Task: estimate the DFT-r2SCAN result for Hf3CuZn8 (Cm).
Answer: density of electronic states g(E) within roughly 0.4 eV on either side of the Fermi level 0.570 states/eV per atom

Q: What does DFT-PBEsol give for TaZr$_3$Si$_2$ (No. 42)?
A: The density of electronic states g(E) within roughly 0.4 eV on either side of the Fermi level is 0.464 states/eV per atom.

Task: estimate the DFT-HSE06 result for the neutral fluorine interstitial in IrLaSbO$_6$ (No. 149) (calculated in a cell of 27 atoms).
Answer: density of electronic states g(E) within roughly 0.4 eV on either side of the Fermi level 0.133 states/eV per atom, spin polarization near the Fermi level -86.54 %, total magnetization of the cell 4 Bohr magnetons and maximum site-projected spin moment 0.949 Bohr magnetons

Q: What does DFT-r2SCAN give for a neutral Al interstitial in Y2NiAl8 (P4/mmm) (33-atom cell)?
A: The density of electronic states g(E) within roughly 0.4 eV on either side of the Fermi level is 0.352 states/eV per atom.